Calculated properties

| formula | case | functional | remark | result |
|---|---|---|---|---|
| ZrO₂(1̄11) (monoclinic, hydroxylated, bridging OH at 4.5 nm⁻²) | C atom (bonded to 2 O and C) of intact adsorbed acetic acid, at a coverage of 0.75/nm² | HSE06 ΔSCF on r²SCAN+rVV10 geometries | not checked against measurements; at best metastable, as a reacted form is lower; a bond of the surface opens; less sure, as electrons probably drifted into a level that the hole pulls down | core-level C 1s binding-energy shift (relative to C bonded to 2 O and C in gaseous AcOH) -1.40 eV |
| H interstitial in 1:1:4 (In:Ga:Zn) amorphous In-Ga-Zn oxide | charge -1, H bonded to an O whose neighbours are Ga at 1.92 Å, Zn at 2.11 Å, Zn at 2.19 Å, next O at 1.9 Å from the H | r2SCAN | a learned potential made the glass; this method's wavenumbers just missed their lab check | harmonic O-H stretch wavenumber 3314 cm-1; O-H bond length 0.987 Å; Bader charge of H 0.62 e |
| amorphous SiO2 with 4.1 OH per nm² | reaction O-H* + Ru(PhEt)(Et-chd) → O-Ru(PhEt)(Et-chd·H)* (Ru(PhEt)(Et-chd) = (1-ethyl-1,4-cyclohexadiene)(ethylbenzene)ruthenium) at a full inhibitor layer of (dimethylamino)trimethylsilane (bound by SiMe3(NMe2) + H* → SiC3H9* + C2H7N; 2.8 per nm²), less one molecule per cell,, 1.45 nm² cell, gas at 10 Pa | transition-state theory on rev-vdW-DF2//r²SCAN+rVV10 | not checked against measurements; an unconfirmed saddle; one patch of a glass that a learned potential made; the slab has a lower form; with estimated vibrations | Arrhenius activation energy of the reaction from the adsorbed state (250 °C) 1.09 eV; log10 of the rate constant of the reaction from the adsorbed state in s⁻¹ (250 °C) 2.4; log10 of the reverse rate constant in s⁻¹ (250 °C) 11.7; log10 of the forward rate per site in s⁻¹, ignoring the reverse reaction (250 °C) -6.1 |
| 2H-Se₂W | Ge at the W position (Ge_W), optimal growth conditions for doping, Ge at -0.07 eV and W at -1.01 eV on a chemical-potential scale where the pure elements are 0 | r²SCAN+rVV10 with HSE06 band edges | not checked against measurements | formation energy with Fermi level at valence band top (charge -1) 3.97 eV; formation energy with Fermi level at valence band top (charge -2) 4.90 eV; formation energy with Fermi level in mid gap 3.22 eV |
| Nb–Ag pair (neutral atoms, isolated) | lowest electronic state obtained, classical binary collision, repulsive part of the potential only, niobium on silver at rest, incident energy in the lab frame | scalar-relativistic r²SCAN | not checked against measurements | nuclear stopping cross section (at 186 eV) 445 eV Å²; nuclear stopping cross section (at 558 eV) 861 eV Å²; nuclear stopping cross section (at 1861 eV) 1670 eV Å²; nuclear stopping cross section (at 5584 eV) 2690 eV Å² |
| pristine Ru(0001) | reaction Hf(OtBu)4 → Hf(OtBu)3* + OtBu* (Hf(OtBu)4 = tetrakis(tert-butoxo)hafnium), supercell area of 1.57 nm² | RPBE//r²SCAN+rVV10 | not checked against measurements | reaction energy (from the separated reactants to the adsorbed products, with the surface annealed) 1.57 eV |
| Si | C–In defect pair (Cᵢ–In_Si), charge 0, spin 1/2, about Cs symmetry, nucleus: C with 3 Si at 1.80 to 1.83 Å, part of the defect and with the most spin | PBEsol on HSE06 geometries | sensitive to the k-mesh; rough, as it's sensitive to the k-mesh | isotropic ¹³C hyperfine coupling a 16.1 MHz; axial ¹³C hyperfine coupling b (A∥ = a + 2b) 18.1 MHz |
| a-In–Ga–Zn–O with cation ratio In:Ga:Zn = 10:1:1 | O atom (bonded to 3 In and 1 Ga at 2.01 to 2.20 Å), non-defective cell, melt-quench realization 3 | r2SCAN | such values missed their lab check; a learned potential made the glass | quadrupole coupling C_Q of ¹⁷O -1.94 MHz; field-gradient asymmetry η 0.89 |